First-principles data

1. hydroxylated monoclinic HfO2(001), with 7.6 bridging OH per nm², O atom (bonded to H and C; donating an H bond to O) of intact adsorbed HCOOH, coverage 0.95 per nm²: r2SCAN on r2SCAN+rVV10 geometries (remark: at best metastable, as a reacted form is lower) ground-state QTAIM charge of O -1.23 e, O Bader charge (core-hole state, incl. hole charge) -0.71 e, screening electrons gained by the adsorbate with the core hole (Bader count, which overstates charge transfer) 0.17